Calculated properties

## rhombohedral lanthanum aluminum oxide (space group R-3c, No. 167), V_O–Hf_Al pair, lowest formation energy configuration for each q
HSE06 results
remark: rough, as the host's stress is far from linear; not checked against measurements
formation enthalpy change ΔH_f of the defect (q = +1, E_F = E_VBM) at -1.5% hydrostatic volumetric strain: 238 meV
formation enthalpy change ΔH_f of the defect (q = +1, E_F = E_VBM) at +1.5% hydrostatic volumetric strain: -233 meV
ΔE_form (+2% biaxial strain, (001) plane, q = +1, E_F at VBM): -413 meV
formation enthalpy change of the defect in charge state +1 with uniaxial loading along [100] to -1% strain, preferred orientation, Fermi energy at the valence-band edge: 112 meV
formation enthalpy change of the defect in charge state +1 with uniaxial loading along [100] to +1% strain, preferred orientation, Fermi energy at the valence-band edge: -52 meV

## fluorinated (110) surface of rutile TiO2 carrying 5.2 F/nm² in terminal positions and 5.2 F/nm² in bridging positions, etch step *TiF + HCl(g) → *TiF-Cl + H (on 1 O) (HCl splitting its H-Cl bond), lateral cell area of 1.15 nm²
ωB97M-V//r²SCAN+rVV10 results
remark: not checked against measurements; sensitive to the slab's thickness; the surface is metastable, as it has a lower form
E_a from the adsorbed state: 1.79 eV
relative energy of the transition state, with the separated reactants as zero: 1.58 eV
activation energy of the reverse reaction: 0.34 eV
max_(i<j) (E_j − E_i) along the reaction path: 1.79 eV

## gallium vacancy near the heterointerface of pseudomorphic Al0.5Ga0.5N grown on GaN(0001), 6.2 Å into the GaN from interface 1 (Ga-face (0001) GaN against Al0.5Ga0.5N), site bonded to 4 N
HISS results
remark: one site in one model; the defect moves or rebonds away from this site; a broken-symmetry spin state; the same calculation in HSE06 missed its lab check
defect effective U parameter centered on charge state +2: -1.04 eV
defect effective U parameter centered on charge state +1: 0.91 eV

## first intermediate in the aqueous cleavage of the Zr-O bond of Zr(OH)3-OZr(OH)3 (a cluster model of ZrO2) by two HF, 3 further explicit waters, etchant at 1 mol/L, its parts already together, a path on which the metal first binds the new group; at this point: with the bond whole and a new group other than water on the metal
ωB97M-V/SMD//B3LYP-D4 results
Zr–O(leaving group) Wiberg bond index: 0.89

## wurtzite GaN (space group P63mc), Ca on Ga's site next to Cd on Ga's site, in its lowest form at each charge
HSE06 results
remark: the spin is unsure; not checked against measurements
change in defect formation energy at -1.5% volumetric strain under hydrostatic deformation, charge state 0: 372 meV
change in defect formation energy at +1.5% volumetric strain under hydrostatic deformation, charge state 0: -366 meV
change in defect formation energy at -2% biaxial strain in the (001) plane for charge state 0: 861 meV
change in defect formation energy at +2% biaxial strain in the (001) plane for charge state 0: -936 meV
E_form(ε = -1%) − E_form(ε = 0), uniaxial σ ∥ [100], q = 0, lowest-energy orientation: 146 meV
E_form(ε = +1%) − E_form(ε = 0), uniaxial σ ∥ [100], q = 0, lowest-energy orientation: -162 meV

## amorphous In-Ga-O with In:Ga = 1:1, In atom (bonded to 6 O; 3.99 Å from the defect) at interstitial H (charge -1; as H on metal; nearest metals Ga at 1.7 Å, In at 1.9 Å, Ga at 2.9 Å, Ga at 3.0 Å and In at 3.5 Å)
HSE06 on r²SCAN geometries results
remark: such values missed their lab check, which had only other elements; a learned potential made the glass; usually not the lowest form at this charge
¹¹⁵In NMR quadrupolar coupling parameter C_Q: -140 MHz

## reaction Cu(C2H5)* → Cu* + C2H5* on Al/Cu-terminated θ-CuAl2(101)
RPBE//rev-vdW-DF2 results
remark: the top lies below the separated reactants or products
activation energy (E_a) relative to the adsorbed reactant state: -0.03 eV

## amorphous In-Zn-O with In:Zn = 5:1, In atom (bonded to 5 O; 3.80 Å from the defect) at an O vacancy (charge +2; the missing O was bonded to 3 In; nearest metals In at 2.2 Å, In at 2.4 Å, In at 2.7 Å, Zn at 2.9 Å and In at 3.4 Å)
LAK on r²SCAN geometries results
remark: such values missed their lab check, which had only other elements; a learned potential made the glass
¹¹⁵In NMR quadrupolar coupling parameter C_Q: 118 MHz